Calculated properties

GGA-PBEsol predicts that Al3GaSbPAs2 [No. 38] (remark: doubtful) has a ⟨ε∞⟩ of 10.82 and a directionally averaged long-wavelength refractive index of 3.289.
r²SCAN gives a neutral Au-on-Mg antisite (site 2 of 2) in Mg2Au [Pnma] (24-atom cell) a mean radial shift ⟨Δr⟩ of the defect's first neighbours (negative if inward) of -0.044 angstrom and a largest displacement of a host atom of 0.400 angstrom.
HSE predicts that a (10-11) slab of Co5Ge3 [No. 193] (9.3-Å-thick slab) has a calculated energy band gap of 0.00 eV.
r²SCAN gives a (11-20) slab of Al6Cu2CoRh [No. 156] (4.1-Å-thick slab) a surface energy of 1.61 J m⁻².
r²SCAN gives the (10-11) surface of 4H-Ag [P63/mmc] (4.2 Å film) a surface energy of 0.97 J m⁻². When Ag (Fm-3m) is measured, the mean surface energy is 1.14 J/m² (crystal-vapor).
GGA-PBEsol predicts that Os2SrO6 [No. 162] has a stiffness matrix element C44 of 38.64 GPa, a Voigt-Reuss-Hill Poisson ratio ν_VRH of 0.341, a longitudinal wave velocity of the polycrystalline aggregate of 4.442 km s⁻¹, a transverse acoustic velocity vT in polycrystalline form of 2.183 km s⁻¹ and an elastic-constant Debye temperature TD of 303.7 K.
r²SCAN predicts that Ru3Cr [No. 44] has a lattice constant a of 2.681 angstrom, a lattice parameter b of 8.423 angstrom and a unit-cell edge length c of 4.618 angstrom.
PET-OMat-S (machine-learned potential) gives a (010) slab of CuIr2Sr2Si3 [No. 38] (8.4-Å-thick slab) a surface energy of 1.11 J m⁻².
r²SCAN gives a (101) slab of AgCo5Ti4 [No. 123] (11.7-Å-thick slab) (remark: doubtful) a mean nearest-neighbour distance of 2.478 angstrom, a film thickness (nucleus to nucleus) of 11.34 angstrom and a shortest interatomic distance of 2.322 angstrom.
HSE predicts that AlAg4Sc5 [No. 123] (remark: doubtful: it includes the strain energy of another functional's geometry) has a formation energy of -0.33 eV/atom.
PET-OMat-S (machine-learned potential) predicts that Zn on the Al site (site 1 of 3) in Al6Co5Rh [No. 123] (1 out of 24) has an energy of substitution of 1.07 eV.
PET-OMAD-S (machine-learned potential) predicts that a (001) slab of Li2O [No. 62] (8.7-Å-thick slab) has a surface energy of 0.64 J m⁻².